PBEsol on rescaled r2SCAN geometries run on NiAl [Pm-3m], free-standing 1.92 nm diameter [111] nanowire, 122 atoms per repeat, as Al61Ni61 finished: DOS at EF = 0.533 states/(eV atom)
PBE0-D3(BJ) on r2SCAN+rVV10 geometries run on amorphous phase of La₂O₃, reaction La-O + NH3 → La-NH2 + H-O of one molecule with one La-O bond, at one 2.55 Å bond picked for a low transition state, with the attacked La bonded to 6 O, and the leaving O to 4 La at angles of 89°, 94° and 122° to the bond (remark: not checked against measurements; a learned potential made the glass; other bonds change too; the search is unsure in glasses with a metal) finished: E(pre-reaction complex) − E(empty glass) − E(free molecule) = -0.22 eV
HSE06 on r2SCAN geometries run on a-InGaZnO (In:Ga:Zn = 5:1:3), Zn atom (bonded to 5 O; to 4 O without the defect; 2.39 Å from the defect) at interstitial H (charge -1; as a hydroxyl; nearest metals Zn at 2.3 Å, Zn at 2.4 Å, In at 2.5 Å, Zn at 2.7 Å and Ga at 2.8 Å) (remark: such values missed their lab check; a learned potential made the glass; the structure isn't a minimum in HSE06; it may ionize in a larger cell; metals trap two of the electrons, and in HSE06 such forms are almost never as stable as charge +1; includes a lasting rearrangement of the glass; the sign means little, as η is near 1) finished: C_Q (e²qQ/h) of ⁶⁷Zn = -14.8 MHz
r²SCAN run on a-InGaZnO (In:Ga:Zn = 3:1:2), O atom (bonded to 2 In and 2 Zn; 3.64 Å from the defect) at an O vacancy holding two H (charge 0; as two H on metals; the missing O was bonded to 2 In, 1 Ga and 1 Zn; nearest metals In at 2.0 Å, In at 2.2 Å, Ga at 2.3 Å, Zn at 2.8 Å and Ga at 3.3 Å) (remark: not checked against measurements; a learned potential made the glass; includes a lasting rearrangement of the glass; with the core hole its sign may differ) finished: O 1s XPS binding energy shift (initial-state approximation) referenced to the mean of all O sites in the defect-free film = 0.38 eV, initial-state O 1s core-level binding energy shift relative to the same atom in the defect-free structure = 0.00 eV
transition-state theory with Eckart tunneling on PBE0-D3(BJ)//ωB97X-D3(BJ) (ωB97X-V for some structures) run on metathesis reaction Co(CH₂CHCH₂)(CO)₃ + AlH(CH₃)₂ → CoH(CO)₃ + Al(CH₂CHCH₂)(CH₃)₂ in the gas phase (remark: not checked against measurements) finished: log10 k_HPL at 100 °C (k in cm³/molecule/s) = -21.5, log10 k_HPL at 200 °C (k in cm³/molecule/s) = -20.1, log10 k_HPL at 300 °C (k in cm³/molecule/s) = -19.1, log10 k_HPL at 400 °C (k in cm³/molecule/s) = -18.3
r²SCAN run on Fe segregated at the Σ5 (310)[001] symmetric tilt grain boundary in fcc Cu, one solute atom per 0.81 nm² (remark: only its sign was checked against measurements) finished: Rice-Wang change in work of separation per solute atom, solute at its most stable site on either fracture surface (negative if embrittling) = 0.18 eV, segregation-induced change in ideal work of fracture per unit area, solute at its most stable site on either fracture surface = 0.04 J/m²
rev-vdW-DF2 on r2SCAN+rVV10 geometries run on one Zr atom on free-standing monolayer 1H-WS2 with a vacancy of one W and all its six S neighbours (remark: not checked against measurements; the empty opening is metastable; leaving the opening costs more) finished: cross-layer diffusion barrier starting at the landing site = 0.23 eV
binary-encounter-Bethe (BEB) theory on G0W0 levels//ωB97X-D3(BJ) run on gaseous InH2, name: indium dihydride (remark: this method missed its lab check) finished: maximum total ionisation cross section by electron impact = 5.73 Å²